First-principles data

wurtzite aluminum nitride in P63mc, substitutional lithium impurity at the aluminum site next to a substitutional zinc impurity at the aluminum site, charge 0, spin 3/2, about Cs symmetry, nucleus: Al with 4 N at 1.86 to 1.89 Å, 3.82 Å from the atom with the most spin, mean of 2 alike; r2SCAN on HSE06 geometries (remark: the isotropic part lacks core polarization); isotropic ²⁷Al hyperfine coupling a: -8.69 MHz; axial ²⁷Al hyperfine coupling b (A∥ = a + 2b): 0.32 MHz